Calculated properties

gaseous GeFCl, name: chlorofluorogermylene; CCSD(T)//ωB97X-D3(BJ); vertical ionisation energy (VIE) 11.09 eV
gaseous Ta(iPr)Cl4, name: tetrachloro(isopropyl)tantalum; ωB97M-V//ωB97X-D3(BJ) (remark: not checked against measurements); vertical ionisation energy (VIE) 10.00 eV; first adiabatic ionization energy 8.44 eV; vertical first electron affinity 1.99 eV; EA_adiab 2.29 eV; vertical detachment energy (VDE) of the anion 2.56 eV
gaseous Ti(OiPr)3, name: triisopropoxotitanium; r2SCAN-D4//ωB97X-D3(BJ) (remark: not checked against measurements); vertical ionisation energy (VIE) 6.34 eV; first adiabatic ionization energy 6.06 eV; EA_adiab 0.01 eV; vertical detachment energy (VDE) of the anion 0.13 eV
gaseous IrF2, name: iridium difluoride; r2SCAN-D4//ωB97X-D3(BJ) (remark: not checked against measurements); vertical ionisation energy (VIE) 10.16 eV; first adiabatic ionization energy 10.11 eV; EA_adiab 2.80 eV
gaseous ZrCl4(PMe3), name: tetrachloro(trimethylphosphine)zirconium; B2GP-PLYP-D3(BJ)//ωB97X-D3(BJ) (remark: not checked against measurements); vertical ionisation energy (VIE) 9.35 eV; first adiabatic ionization energy 8.45 eV; vertical first electron affinity 0.75 eV; EA_adiab 1.21 eV; vertical detachment energy (VDE) of the anion 1.56 eV
gaseous La(OH), name: hydroxolanthanum; PBE0-D3(BJ)//ωB97X-D3(BJ) (remark: not checked against measurements; not a one-electron transition, so may not be a spectrum's first strong band); vertical ionisation energy (VIE) 5.33 eV
gaseous TiCl3(NMe2), name: trichloro(dimethylamido)titanium; B2GP-PLYP-D3(BJ)//ωB97X-D3(BJ) (remark: not checked against measurements); vertical ionisation energy (VIE) 9.44 eV; first adiabatic ionization energy 8.77 eV; vertical first electron affinity 1.31 eV; EA_adiab 1.87 eV; vertical detachment energy (VDE) of the anion 2.21 eV
gaseous Zn(nPr), name: propylzinc; CCSD(T)//ωB97X-D3(BJ) (remark: not checked against measurements); vertical ionisation energy (VIE) 6.97 eV; first adiabatic ionization energy 6.83 eV; vertical first electron affinity 0.74 eV; EA_adiab 0.86 eV; vertical detachment energy (VDE) of the anion 0.93 eV
gaseous HfCp(OMe)3, name: (cyclopentadienyl)trimethoxohafnium; B2GP-PLYP-D3(BJ)//ωB97X-D3(BJ) (remark: not checked against measurements); vertical ionisation energy (VIE) 8.83 eV; first adiabatic ionization energy 8.05 eV
gaseous Ni(iPr-amd), name: (N,N'-diisopropylacetamidinato)nickel; ωB97M-V//ωB97X-D3(BJ) (remark: not checked against measurements); vertical ionisation energy (VIE) 6.47 eV; first adiabatic ionization energy 6.29 eV; vertical first electron affinity 0.15 eV
gaseous BCl(AsH3), name: (arsine)chloroboron; r2SCAN-D4//ωB97X-D3(BJ) (remark: not checked against measurements; the neutral has a lower form); vertical ionisation energy (VIE) 8.75 eV; first adiabatic ionization energy 6.94 eV; AEA (anion rearranges) 3.48 eV
gaseous H2O, name: water; B2GP-PLYP-D3(BJ)//ωB97X-D3(BJ); vertical ionisation energy (VIE) 12.65 eV
gaseous SnH2Me2, name: dihydridodimethyltin; PBE0-D3(BJ)//ωB97X-D3(BJ) (remark: not checked against measurements); vertical ionisation energy (VIE) 9.97 eV; first adiabatic ionization energy 9.05 eV
gaseous GaMe2(OtBu), name: (tert-butoxo)dimethylgallium; ωB97M-V//ωB97X-D3(BJ) (remark: not checked against measurements); vertical ionisation energy (VIE) 9.34 eV; first adiabatic ionization energy 8.49 eV
gaseous CoF2Cl, name: chlorodifluorocobalt; r2SCAN-D4//ωB97X-D3(BJ) (remark: not checked against measurements); vertical ionisation energy (VIE) 11.64 eV; vertical first electron affinity 3.09 eV; EA_adiab 3.39 eV
gaseous GeH3(OiPr), name: isopropoxygermane; B2GP-PLYP-D3(BJ)//ωB97X-D3(BJ) (remark: not checked against measurements); vertical ionisation energy (VIE) 9.91 eV; first adiabatic ionization energy 9.31 eV